DFT results

V2InSe2O10 in P1 / PBE+U / formation energy -1.58 eV/atom
Cu2InGaSe4 in I-4, #82, applied [001]–[100] shear of +4.5% / LDA / calculated band gap 0.00 eV